Relaxed structures from a DFT study of the gas-phase abstraction RuCl2(CO)3 + CH3 → RuCl(CO)3 + CH3Cl

They can include metastable forms and fragments. Learned potentials proposed many of the starting structures.

The products' complex (4 C, 2 Cl, 3 H, 3 O and 1 Ru atoms, doublet), relaxed in ωB97X-D3(BJ):
13
pbc="F F F"
Ru -0.876 -0.62 -0.551
C -0.758 -2.484 -0.319
O -0.705 -3.62 -0.183
C -1.65 -0.367 1.239
O -2.094 -0.183 2.266
C -0.268 -0.719 -2.429
O 0.076 -0.736 -3.507
Cl -1.376 1.664 -0.971
Cl 1.587 -0.103 0.304
C 1.525 1.561 0.946
H 2.545 1.962 0.917
H 1.154 1.512 1.977
H 0.84 2.132 0.31

The reactants' complex (4 C, 2 Cl, 3 H, 3 O and 1 Ru atoms, doublet), relaxed in ωB97X-D3(BJ):
13
pbc="F F F"
Ru -0.135 0.094 0.316
C -0.971 0.613 2.241
O -1.407 0.88 3.243
C 0.752 1.837 0.076
O 1.279 2.818 -0.108
C -0.913 -1.72 0.304
O -1.337 -2.765 0.252
Cl -2.079 0.954 -0.606
Cl 1.71 -0.685 1.482
C 0.671 -0.428 -1.55
H -0.155 -0.659 -2.238
H 1.308 -1.315 -1.423
H 1.277 0.376 -1.989
